Computed values

hexagonal Sc2CS [P6_3/mmc, no. 194], substitutional phosphorus on the sulfur site
functional: the study of a defect (r2SCAN+rVV10, against HSE06's band edges)
defect formation enthalpy at mid-gap EF under the growth conditions most favourable to the defect: 0.87 eV

monoclinic Ga3AsTe2Se [Cm, no. 8], substitutional vanadium on the gallium site
functional: the study of a defect (r2SCAN+rVV10, against HSE06's band edges)
defect formation enthalpy at mid-gap EF under the growth conditions most favourable to the defect: 1.17 eV

tetragonal Zr3TiO8 [I-42m, no. 121], substitutional scandium on the zirconium site
functional: the study of a defect (r2SCAN, against HSE06's band edges, with one trapped carrier's self-interaction removed)
defect formation enthalpy at mid-gap EF under the growth conditions most favourable to the defect: 0.05 eV

Y3AlO6 [Cmc21], interstitial Cl
functional: the study of a defect (r2SCAN, against HSE06's band edges)
defect formation enthalpy at mid-gap EF under the growth conditions most favourable to the defect: 3.87 eV
formation energy of the interstitial with the Fermi level at midgap, referenced to the pure element: 2.67 eV

tetragonal germanium disulfide (GeS2) [I-42d, no. 122], chlorine in an interstitial position
functional: the study of a defect (r2SCAN, against HSE06's band edges)
defect formation enthalpy at mid-gap EF under the growth conditions most favourable to the defect: 2.56 eV
formation energy of the interstitial with the Fermi level at midgap, referenced to the pure element: 1.36 eV

Al4SnO7 [Pmn21], Cu on Sn's site
functional: the study of a defect (r2SCAN, against HSE06's band edges)
defect formation enthalpy at mid-gap EF under the growth conditions most favourable to the defect: 2.01 eV

cubic In4SbAs3 [P-43m, no. 215], aluminum in an interstitial position
functional: the study of a defect (r2SCAN+rVV10, against HSE06's band edges)
defect formation enthalpy at mid-gap EF under the growth conditions most favourable to the defect: 1.67 eV
formation energy of the interstitial with the Fermi level at midgap, referenced to the pure element: 1.18 eV

monoclinic BiSb7Te12 [C2/m, no. 12], hydrogen in an interstitial position
functional: the study of a defect (r2SCAN+rVV10, against HSE06's band edges)
defect formation enthalpy at mid-gap EF under the growth conditions most favourable to the defect: 1.71 eV

CdI2-type silicon disulfide, substitutional boron on the silicon site
functional: the study of a defect (r2SCAN+rVV10, against HSE06's band edges)
defect formation enthalpy at mid-gap EF under the growth conditions most favourable to the defect: 2.15 eV

wurtzite cadmium selenide, hydrogen in an interstitial position
functional: the study of a defect (r2SCAN, against HSE06's band edges)
defect formation enthalpy at mid-gap EF under the growth conditions most favourable to the defect: 1.43 eV

tetragonal Be4Te3Se [P-4m2, no. 115], substitutional antimony on the selenium site
functional: the study of a defect (r2SCAN, against HSE06's band edges)
defect formation enthalpy at mid-gap EF under the growth conditions most favourable to the defect: 0.46 eV

monoclinic Zn3TeSe2 [Cc, no. 9], substitutional germanium on the selenium site
functional: the study of a defect (r2SCAN+rVV10, against HSE06's band edges, with one trapped carrier's self-interaction removed)
defect formation enthalpy at mid-gap EF under the growth conditions most favourable to the defect: 1.92 eV
formation energy of the defect on its preferred site (Fermi level at midgap, most favourable chemical potentials): 1.92 eV

monoclinic Cu2HgSiTeS3 [Cm, no. 8], cadmium in an interstitial position
functional: the study of a defect (r2SCAN, against HSE06's band edges)
defect formation enthalpy at mid-gap EF under the growth conditions most favourable to the defect: 1.84 eV
formation energy of the interstitial with the Fermi level at midgap, referenced to the pure element: 1.04 eV

wurtzite-stannite copper cadmium germanium sulfide [Pmn2_1, no. 31], substitutional indium on the cadmium site
functional: the study of a defect (r2SCAN, against HSE06's band edges)
defect formation enthalpy at mid-gap EF under the growth conditions most favourable to the defect: 0.46 eV

monoclinic strontium gallate (SrGa2O4) [P2_1/c, no. 14], substitutional cadmium on the gallium site
functional: the study of a defect (r2SCAN, against HSE06's band edges, with one trapped carrier's self-interaction removed)
defect formation enthalpy at mid-gap EF under the growth conditions most favourable to the defect: 1.49 eV

triclinic Ga7AlO12 [P-1, no. 2], sulfur in an interstitial position
functional: the study of a defect (r2SCAN, against HSE06's band edges)
defect formation enthalpy at mid-gap EF under the growth conditions most favourable to the defect: 4.43 eV
formation energy of the interstitial with the Fermi level at midgap, referenced to the pure element: 4.43 eV

BeZnGe2As4 [I-42m], Co on Ge's site
functional: the study of a defect (r2SCAN, against HSE06's band edges)
defect formation enthalpy at mid-gap EF under the growth conditions most favourable to the defect: 1.64 eV

pyrochlore scandium disilicate, magnesium in an interstitial position
functional: the study of a defect (r2SCAN, against HSE06's band edges)
defect formation enthalpy at mid-gap EF under the growth conditions most favourable to the defect: 3.27 eV
formation energy of the interstitial with the Fermi level at midgap, referenced to the pure element: 1.52 eV

orthorhombic BaGa2Sb2 [Pnma, no. 62], copper in an interstitial position
functional: the study of a defect (r2SCAN+rVV10, against HSE06's band edges)
defect formation enthalpy at mid-gap EF under the growth conditions most favourable to the defect: 0.97 eV
formation energy of the interstitial with the Fermi level at midgap, referenced to the pure element: 0.92 eV

monoclinic Ba2GeAs2 [P2_1/c, no. 14], hydrogen in an interstitial position
functional: the study of a defect (r2SCAN, against HSE06's band edges)
defect formation enthalpy at mid-gap EF under the growth conditions most favourable to the defect: 1.32 eV

rhombohedral InGa4Sb5 [R3m, no. 160], substitutional cadmium on the gallium site
functional: the study of a defect (r2SCAN+rVV10, against HSE06's band edges)
defect formation enthalpy at mid-gap EF under the growth conditions most favourable to the defect: 0.12 eV

Cd5ZnO6 [C2/m], interstitial Cu
functional: the study of a defect (r2SCAN, against HSE06's band edges)
defect formation enthalpy at mid-gap EF under the growth conditions most favourable to the defect: 0.80 eV
formation energy of the interstitial with the Fermi level at midgap, referenced to the pure element: 0.80 eV

orthorhombic SnPOF7 [Pbca, no. 61], substitutional silicon on the phosphorus site
functional: the study of a defect (r2SCAN+rVV10, against HSE06's band edges)
defect formation enthalpy at mid-gap EF under the growth conditions most favourable to the defect: 1.87 eV

monoclinic SrZnAs2O7 [P2_1/c, no. 14], substitutional manganese on the zinc site
functional: the study of a defect (r2SCAN, against HSE06's band edges)
defect formation enthalpy at mid-gap EF under the growth conditions most favourable to the defect: -0.23 eV